First-principles data

formula; symmetry; system; functional; remark; result
ordered WSe₀.₅S₁.₅; Pm, monoclinic; p-type conduction; r²SCAN with spin–orbit coupling; The undoped crystal's own electrons and holes change the coefficient by 10 μV/K or more up to 10¹⁸ per cm³ at 900 K, and the second set's often at heavier doping and lower temperature too. Those values hang on the gap, and on giving electrons and holes the same relaxation time. r2SCAN usually makes a gap too narrow. HSE06 gives these bands a gap of 1.39 eV; "largest ratio of power factor to scattering time at 300 K with a thermopower of at least 100 μV/K in magnitude 3.5 ×10¹⁰ W/(m K² s); largest ratio of power factor to scattering time at 600 K with a thermopower of at least 100 μV/K in magnitude 10 ×10¹⁰ W/(m K² s); largest ratio of power factor to scattering time at 900 K with a thermopower of at least 100 μV/K in magnitude 27 ×10¹⁰ W/(m K² s)"
CsAsF₄; P2₁, monoclinic; -; DFT-r2SCAN; signs depend on the cell's orientation; "piezoelectric tensor component e14 -0.01 C/m²; piezoelectric tensor component e16 -0.10 C/m²; piezoelectric tensor component e21 -0.16 C/m²; piezoelectric tensor component e22 -0.23 C/m²; piezoelectric tensor component e23 0.13 C/m²; piezoelectric tensor component e25 -0.02 C/m²"